formula	space group	system	method	result
W2Se3Te	P3m1	+3% biaxial strain in the (0001) plane	evGW0@r2SCAN	theoretical VBM–CBM gap 0.79 eV
cubic AlAs	-	uniaxially strained by -3% along [110]	CHGNet 0.3.0 (machine-learned potential)	total energy per atom referenced to zero strain 1.201 meV atom⁻¹; axial stress under uniaxial loading (tensile positive) -0.679 GPa